Calculations on an O atom (bonded to 1 Ga and 3 Zn at 1.97 to 2.04 Å) in amorphous In-Ga-Zn oxide (In:Ga:Zn = 3:1:2) (defect-free, quenched sample 2) with r2SCAN meta-GGA (remark: such values missed their lab check; a learned potential made the glass) yield a quadrupole coupling C_Q of ¹⁷O of -2.15 MHz and a field-gradient asymmetry η of 0.10.
With LAK on r²SCAN geometries, we obtain for an O atom (bonded to 2 In and 2 Zn; 3.77 Å from the defect) at an O vacancy holding two H (charge +2; as one H on metal and a hydroxyl; the missing O was bonded to 1 In and 3 Zn; nearest metals Zn at 1.9 Å, Zn at 2.2 Å, In at 2.3 Å, Zn at 2.8 Å and Zn at 3.1 Å) in amorphous In-Zn-O with In:Zn = 1:5 (remark: such values missed their lab check; a learned potential made the glass; the sign means little, as η is near 1) a quadrupole coupling C_Q of ¹⁷O of -1.91 MHz.
With r2SCAN meta-GGA, we obtain for an O atom (neighbours Ga at 1.86 Å (which has 4 O), Zn at 1.95 Å (4 O), Zn at 2.00 Å (3 O), Zn at 2.24 Å (4 O); 2.69 Å from the defect) at an O vacancy (charge 0; the missing O was bonded to 4 Zn; nearest metals Zn at 1.6 Å, Zn at 1.7 Å, Zn at 1.8 Å, Zn at 1.9 Å and Zn at 2.7 Å) in amorphous In-Ga-Zn oxide (In:Ga:Zn = 1:3:6) (remark: such values missed their lab check; a learned potential made the glass) a quadrupole coupling C_Q of ¹⁷O of 3.23 MHz and a field-gradient asymmetry η of 0.35.
With HSE06 on r²SCAN geometries, we obtain for an O atom (neighbours In at 2.02 Å (which has 5 O), In at 2.09 Å (5 O), In at 2.10 Å (3 O); 2.88 Å from the defect) at an O vacancy (charge 0; the missing O was bonded to 1 In and 2 Zn; nearest metals In at 1.7 Å, Zn at 1.7 Å, Zn at 2.6 Å, In at 3.5 Å and In at 3.6 Å) in amorphous In-Zn-O with In:Zn = 5:1 (remark: such values missed their lab check; a learned potential made the glass) a quadrupole coupling C_Q of ¹⁷O of 5.80 MHz and a field-gradient asymmetry η of 0.38.
Calculations on an O atom (bonded to 1 In, 1 Ga and 1 Zn; 3.83 Å from the defect) at interstitial H (charge -1; as a hydroxyl; nearest metals Ga at 2.6 Å, Ga at 2.7 Å, Zn at 2.8 Å, In at 2.9 Å and In at 3.0 Å) in amorphous InGaZnO4 of low density (5.53 g/cm³) with LAK on r²SCAN geometries (remark: such values missed their lab check; a learned potential made the glass; metals trap two of the electrons, and in HSE06 such forms are almost never as stable as charge +1; includes a lasting rearrangement of the glass) yield a quadrupole coupling C_Q of ¹⁷O of 4.42 MHz.
With LAK on r²SCAN geometries, we obtain for an O atom (bonded to 3 In; 2.81 Å from the defect) at interstitial H (charge -1; as H on metal; nearest metals In at 1.8 Å, In at 1.9 Å, Ga at 2.8 Å, Ga at 3.2 Å and In at 3.5 Å) in amorphous In-Ga oxide (In:Ga = 3:1) (remark: such values missed their lab check; a learned potential made the glass; usually not the lowest form at this charge) a quadrupole coupling C_Q of ¹⁷O of 5.01 MHz.
Calculations on an O atom (bonded to 1 In, 1 Ga and 1 Zn; 3.55 Å from the defect) at an O vacancy (charge 0; the missing O was bonded to 2 In and 1 Ga; nearest metals Ga at 1.4 Å, In at 1.8 Å, In at 2.3 Å, Zn at 2.7 Å and Zn at 3.4 Å) in amorphous In-Ga-Zn-O (In:Ga:Zn = 4:2:3) with LAK on r²SCAN geometries (remark: such values missed their lab check; a learned potential made the glass) yield a quadrupole coupling C_Q of ¹⁷O of 5.57 MHz.
With LAK on r²SCAN geometries, we obtain for an O atom (bonded to 3 In and 1 Zn; to 2 In and 1 Zn without the defect; 2.45 Å from the defect) at an O vacancy (charge +2; the missing O was bonded to 3 In and 1 Zn; nearest metals In at 2.4 Å, Zn at 2.5 Å, In at 2.6 Å, In at 2.6 Å and In at 3.4 Å) in amorphous In-Ga-Zn-O (In:Ga:Zn = 2:1:1) (remark: such values missed their lab check; a learned potential made the glass) a quadrupole coupling C_Q of ¹⁷O of 1.93 MHz.
Calculations on an O atom (bonded to 3 In; 3.36 Å from the defect) at an O vacancy holding one H (charge +1; as H on metal; the missing O was bonded to 3 In; nearest metals In at 2.2 Å, In at 2.2 Å, In at 2.3 Å, In at 3.8 Å and In at 3.8 Å) in non-crystalline In2O3 with HSE06 on r²SCAN geometries (remark: such values missed their lab check; a learned potential made the glass) yield a quadrupole coupling C_Q of ¹⁷O of 5.44 MHz.
With r2SCAN meta-GGA, we obtain for an O atom (bonded to 2 In, 1 Ga and 1 Zn; 2.72 Å from the defect) at an O vacancy (charge +2; the missing O was bonded to 1 In, 1 Ga and 1 Zn; nearest metals In at 2.3 Å, Zn at 2.5 Å, Ga at 2.7 Å, In at 3.4 Å and In at 3.5 Å) in amorphous In-Ga-Zn-O (In:Ga:Zn = 1:1:4) (remark: such values missed their lab check; a learned potential made the glass) a quadrupole coupling C_Q of ¹⁷O of 2.78 MHz and a field-gradient asymmetry η of 0.61.
With LAK on r²SCAN geometries, we obtain for an O atom (bonded to 1 In and 2 Ga; 3.98 Å from the defect) at interstitial H (charge -1; as a hydroxyl; nearest metals In at 2.4 Å, In at 2.5 Å, Ga at 2.8 Å, In at 2.9 Å and In at 3.0 Å) in amorphous In-Ga-O with In:Ga = 1:1 (remark: such values missed their lab check; a learned potential made the glass; it may ionize in a larger cell; metals trap two of the electrons, and in HSE06 such forms are almost never as stable as charge +1; includes a lasting rearrangement of the glass) a quadrupole coupling C_Q of ¹⁷O of 6.17 MHz.
With LAK on r²SCAN geometries, we obtain for an O atom (bonded to 2 In and 1 Ga at 1.87 to 2.07 Å) in amorphous In-Ga-Zn oxide (In:Ga:Zn = 1:3:2) (defect-free, quenched sample 7) (remark: such values missed their lab check; a learned potential made the glass) a quadrupole coupling C_Q of ¹⁷O of 4.77 MHz.
With HSE06 on r²SCAN geometries, we obtain for an O atom (bonded to 4 Zn; 3.27 Å from the defect) at an O vacancy holding one H (charge +1; as H on metal; the missing O was bonded to 1 In, 1 Ga and 2 Zn; nearest metals Zn at 2.0 Å, Zn at 2.0 Å, In at 2.2 Å, Ga at 2.5 Å and Zn at 3.4 Å) in amorphous In-Ga-Zn-O (In:Ga:Zn = 1:1:2) (remark: such values missed their lab check; a learned potential made the glass) a quadrupole coupling C_Q of ¹⁷O of -0.81 MHz.
Calculations on an O atom (bonded to 3 In and 1 Zn; 3.05 Å from the defect) at an O vacancy (charge 0; the missing O was bonded to 3 In and 1 Ga; nearest metals In at 1.7 Å, Ga at 1.7 Å, In at 2.6 Å, In at 2.8 Å and In at 3.5 Å) in amorphous In-Ga-Zn-O (In:Ga:Zn = 3:1:1) with LAK on r²SCAN geometries (remark: such values missed their lab check; a learned potential made the glass) yield a quadrupole coupling C_Q of ¹⁷O of -2.03 MHz.
Calculations on an O atom (neighbours Zn at 2.02 Å (which has 4 O), Zn at 2.04 Å (4 O), In at 2.13 Å (5 O), In at 2.57 Å (6 O), In at 2.62 Å (5 O); 1.77 Å from the defect) at an O vacancy (charge +2; the missing O was bonded to 3 In and 1 Zn; nearest metals In at 2.0 Å, In at 2.2 Å, In at 2.6 Å, Zn at 2.8 Å and Zn at 2.9 Å) in amorphous In-Zn-O with In:Zn = 1:3 with HSE06 on r²SCAN geometries (remark: such values missed their lab check; a learned potential made the glass; includes a lasting rearrangement of the glass) yield a quadrupole coupling C_Q of ¹⁷O of -3.79 MHz and a field-gradient asymmetry η of 0.65.
With r²SCAN with semicore states, we obtain for an O atom (bonded to 4 In at 2.08 to 2.31 Å) (the higher in coupling of 2 such) in amorphous In-Ga-Zn oxide (In:Ga:Zn = 5:1:3) (defect-free, quenched sample 3) (remark: such values missed their lab check; a learned potential made the glass) a quadrupole coupling C_Q of ¹⁷O of 3.00 MHz.
Calculations on an O atom (bonded to 3 In and 1 Zn at 1.97 to 2.43 Å) in amorphous In-Ga-Zn-O (In:Ga:Zn = 10:1:1) (pristine, quenched model 3) with LAK on r²SCAN geometries (remark: such values missed their lab check; a learned potential made the glass) yield a quadrupole coupling C_Q of ¹⁷O of 2.94 MHz.
Calculations on an O atom (bonded to 3 In and 1 Ga; 3.96 Å from the defect) at interstitial H (charge +1; as a hydroxyl; nearest metals In at 2.6 Å, Ga at 2.6 Å, In at 2.8 Å, In at 3.1 Å and In at 3.1 Å) in amorphous In-Ga-Zn-O (In:Ga:Zn = 3:2:1) with LAK on r²SCAN geometries (remark: such values missed their lab check; a learned potential made the glass; includes a lasting rearrangement of the glass) yield a quadrupole coupling C_Q of ¹⁷O of 1.57 MHz.
With HSE06 on r²SCAN geometries, we obtain for an O atom (bonded to 2 Ga and 1 Zn; 3.32 Å from the defect) at an O vacancy (charge 0; the missing O was bonded to 3 Ga; nearest metals Ga at 1.5 Å, Ga at 1.7 Å, Ga at 2.3 Å, Ga at 3.1 Å and Zn at 3.1 Å) in amorphous In-Ga-Zn-O (In:Ga:Zn = 1:4:1) (remark: such values missed their lab check; a learned potential made the glass) a quadrupole coupling C_Q of ¹⁷O of 5.65 MHz.
With HSE06 on r²SCAN geometries, we obtain for an O atom (bonded to 2 In and 1 Ga at 1.90 to 2.10 Å) in amorphous In-Ga-Zn-O (In:Ga:Zn = 2:2:1) (pristine, quenched model 5) (remark: such values missed their lab check; a learned potential made the glass) a quadrupole coupling C_Q of ¹⁷O of 5.09 MHz.
With LAK on r²SCAN geometries, we obtain for an O atom (bonded to 1 Ga and 2 Zn; 2.51 Å from the defect) at interstitial H (charge -1; as H on metal; nearest metals Zn at 1.6 Å, Zn at 1.8 Å, Zn at 2.6 Å, Ga at 2.9 Å and Zn at 3.2 Å) in amorphous Ga-Zn-O with Ga:Zn = 1:5 (remark: such values missed their lab check; a learned potential made the glass; usually not the lowest form at this charge) a quadrupole coupling C_Q of ¹⁷O of 4.14 MHz.
With r2SCAN meta-GGA, we obtain for an O atom (bonded to 1 In, 1 Ga and 2 Zn; 1.99 Å from the defect) at an O vacancy (charge +2; the missing O was bonded to 2 In, 1 Ga and 1 Zn; nearest metals Zn at 2.0 Å, Ga at 2.4 Å, In at 2.4 Å, In at 2.4 Å and Zn at 3.2 Å) in amorphous In-Ga-Zn-O (In:Ga:Zn = 2:1:2) (remark: such values missed their lab check; a learned potential made the glass; includes a lasting rearrangement of the glass) a quadrupole coupling C_Q of ¹⁷O of -2.08 MHz and a field-gradient asymmetry η of 0.50.
With HSE06 on r²SCAN geometries, we obtain for an O atom (of a hydroxyl; neighbours Ga at 1.95 Å (which has 4 O), Ga at 1.99 Å (5 O); H at 0.977 Å; 0.98 Å from the defect) at interstitial H (charge +1; as a hydroxyl; nearest metals Ga at 2.5 Å, Ga at 2.5 Å, Zn at 2.6 Å, Zn at 2.9 Å and Ga at 3.1 Å) in amorphous Ga-Zn-O with Ga:Zn = 5:1 (remark: such values missed their lab check; a learned potential made the glass) a quadrupole coupling C_Q of ¹⁷O of -6.31 MHz and a field-gradient asymmetry η of 0.84.
Calculations on an O atom (bonded to 3 In and 1 Ga; 2.85 Å from the defect) at an O vacancy (charge +2; the missing O was bonded to 1 In, 2 Ga and 1 Zn; nearest metals Ga at 2.4 Å, Zn at 2.5 Å, In at 2.5 Å, Ga at 2.8 Å and Ga at 3.6 Å) in amorphous In-Ga-Zn-O (In:Ga:Zn = 1:2:1) with r2SCAN meta-GGA (remark: such values missed their lab check; a learned potential made the glass) yield a quadrupole coupling C_Q of ¹⁷O of -2.94 MHz and a field-gradient asymmetry η of 0.65.